Q: What does r2SCAN give for an unsupported (10-10) film with a thickness of 1.26 nm, made of WC in No. 187 (10 atomic layers, unlike faces with the top one C-terminated, 300 K, current along [0001]) (remark: not checked against measurements; magnetic here, unlike the bulk, perhaps spuriously; functionals differ widely on its moments; another spin state competes)?
A: The conductance per unit width in the ballistic limit (Fermi energy shifted by -0.2 eV) is 9.35 G₀/nm, the conductance per unit width in the ballistic limit (Fermi energy shifted by -0.1 eV) is 9.33 G₀/nm, the conductance per unit width in the ballistic limit (Fermi energy shifted by +0.1 eV) is 9.52 G₀/nm and the conductance per unit width in the ballistic limit (Fermi energy shifted by +0.2 eV) is 9.29 G₀/nm.

Q: What does PBEsol + non-self-consistent spin-orbit coupling on rescaled r2SCAN geometries give for an unsupported (001) film with a thickness of 1.18 nm, made of NbAs in No. 109 (8 atomic layers, unlike faces with the top one Nb-terminated, with 8.3 F atoms/nm² adsorbed in an ordered layer on the top face, 300 K, current along the less conductive in-plane <100> axis) (remark: not checked against measurements)?
A: The conductance per unit width in the ballistic limit (Fermi energy shifted by -0.2 eV) is 4.78 G₀/nm, the conductance per unit width in the ballistic limit (Fermi energy shifted by -0.1 eV) is 4.10 G₀/nm, the conductance per unit width in the ballistic limit (Fermi energy shifted by +0.1 eV) is 2.98 G₀/nm and the conductance per unit width in the ballistic limit (Fermi energy shifted by +0.2 eV) is 2.03 G₀/nm.